DFT results

We ran r2SCAN on Cu2 Ge1 S4 Sr1 (P3221) (ε = +4.5% along [11-20], all other strain components zero) and found that its calculated bandgap energy is 1.29 eV. In the lab, unstrained Cu2 Ge1 S4 Sr1 (trigonal) shows a band gap of 2.8 eV.

We ran HSE06 on cubic SrTiO3 (Pm-3m) (+4.5% shear strain between [001] and [110]) (remark: doubtful: two programs disagree under PBEsol) and found that its reciprocal of the direction-averaged inverse hole effective mass is 1.123 m_0.

When MgHfPtZn (P42/mmc) (+3.6% biaxial strain in the (001) plane) is calculated with LDA (VWN), the density of states N(E) averaged over approximately E_F ± 0.2 eV is 0.448 states/eV per atom.

We ran PBEsol on Ag2 Al1 Ga1 S4 (I-4) and found that its calculated minimum direct energy gap is 1.393 eV.

We ran HSE06 on Au4AlGa3O8 (P1) and found that its calculated bandgap energy is 1.05 eV.

When Fe1 Mo1 Se4 (P2/c) is calculated with BEEF-vdW, the E_f is -0.22 eV per atom.

We ran OFR2 on C1 Ge2 Si1 (R3m) and found that its density of states N(E) averaged over approximately E_F ± 0.2 eV is 0.159 states/eV per atom.

When GeF2 (P4/nmm) is calculated with HSE06, the ρ is 4.851 g/cc, the average nearest-neighbor distance is 2.351 angstrom, the length of lattice vector a is 3.527 angstrom, the c lattice constant is 6.086 angstrom and the mean Ge-site bond distance (CN = 9) is 2.442 angstrom. Measurements on GeF2 (orthorhombic, P212121) find a density of 3.64 g/cm³ (298 K).

When MnReIr8 (P4/m) (spins 120° spiral) is calculated with BLYP (remark: doubtful), the energy relative to the solution from a ferromagnetic initial guess is 8.274 meV per Mn atom.

When Ge1 N1 Y3 (Pm-3m) is calculated with LDA (remark: doubtful: it includes the strain energy of another functional's geometry), the E_f is -1.22 eV per atom.

We ran PET-OMAD-S (machine-learned potential) on Ge5 Se7 Sn2 (R-3m) and found that its C44 is 51.31 GPa, its isotropic Poisson ratio (VRH) is 0.290, its isotropic aggregate V_P is 4.088 km s⁻¹, its transverse sound velocity v_t of the polycrystalline aggregate is 2.223 km s⁻¹ and its Debye temperature derived from elastic moduli is 260.6 K.

We ran MEAM (force field) on Pd1 V5 (P4/mmm) (+1.6% equibiaxial strain in (001)) and found that its strain energy is 5.399 meV/atom and its direction-averaged in-plane stress σ_ip (positive for tension) is 3.694 GPa.

When Ca2 Se4 Sn1 (Cmmm) is calculated with r2SCAN, the average volume per atom is 28.8 Å³/atom.

We ran PET-OMat-S (machine-learned potential) on Fe6 Ni7 Pt1 (P4/mmm) and found that its average volume per atom is 11.6 Å³/atom.

We ran RPA@r²SCAN on C4 Mo1 Ta3 (Pm-3m) and found that its E_f is -0.51 eV per atom.

When C2Br6Zn (P21/c) (at 2 GPa) is calculated with rVV10, the calculated bandgap energy is 1.82 eV.

When Br2 Cl1 Cs2 Hg2 I3 (Pm) (-0.8% [001] uniaxial strain) is calculated with r2SCAN, the first-shell I bond distance (max.) is 2.783 angstrom and the average transverse strain is 0.201 %.

When Hg1 Pb1 S2 (P-4m2) is calculated with LDA (remark: doubtful), the reciprocal of the direction-averaged inverse hole effective mass is 0.702 m_0.

When Ge1 K2 Rb2 Si1 Zn2 (Cm) (ordered Cm structure with 50% unlike-atom pairs) is calculated with HSE06 (remark: doubtful: it includes the strain energy of another functional's geometry), the energy relative to the ordered Amm2 structure is 0.350 meV/atom.

When Cs2RbAsF6 (Fm-3m) is calculated with HSE06, the average volume per atom is 21.4 Å³/atom.

When Al3 Co1 W4 (Cm) is calculated with r2SCAN, the ρ is 12.26 g/cc, the average nearest-neighbor distance is 2.625 angstrom, the length of lattice vector a is 9.549 angstrom, the b lattice parameter is 3.215 angstrom, the c lattice constant is 8.630 angstrom and the lattice parameter β (conventional cell) is 116.5 deg.

When Mg2ZnO3 (P21/m) is calculated with LDA, the average electron effective mass is 0.32 m_0.

When Al5 Ga3 N7 P1 (P3m1) is calculated with vdW-DF2, the average volume per atom is 12.6 Å³/atom.

When Hf1 Nb2 O8 W1 (Cmmm) is calculated with HSE06, the E_f is -2.58 eV per atom.

We ran B1WC on As3 Ga1 In4 P2 (Cm) and found that its calculated minimum direct energy gap is 0.713 eV.

We ran HISS on Ag6HgGa (P4/mmm) and found that its density of states N(E) averaged over approximately E_F ± 0.2 eV is 0.276 states/eV per atom.

When C8H28F6N2O4V2 (P-1) (P = 0.5 GPa) is calculated with HSE06+D3(BJ), the magnetic moment per atom is 0.04 μB/atom.

When Mg2Cd3S4Te (R3m) is calculated with r2SCAN, the E_f is -0.99 eV per atom.

We ran PBEsol on Mn3PdNi4 (Pmm2) (remark: not the ground state; doubtful) and found that its ρ is 9.217 g/cc, its average nearest-neighbor distance is 2.474 angstrom, its length of lattice vector a is 2.571 angstrom, its b lattice parameter is 3.436 angstrom, its c lattice constant is 10.32 angstrom and its mean Mn-site bond distance (CN = 12) is 2.531 angstrom.

When Li3 Nb1 S2 Se2 (Cc) (ordered Cc structure with 67% unlike-atom pairs) is calculated with PBEsol, the average electron effective mass is 1.70 m_0.

We ran PBEsol on Co2 Ga3 Mg2 (C2/m) (+2% (001) biaxial strain, out-of-plane dimension fixed) and found that its density of states N(E) averaged over approximately E_F ± 0.2 eV is 0.600 states/eV per atom, its strain energy is 6.694 meV/atom and its direction-averaged in-plane stress σ_ip (positive for tension) is 3.445 GPa.

When CH7In3O (P-1) is calculated with DD-r²SCANH, the calculated bandgap energy is 3.04 eV.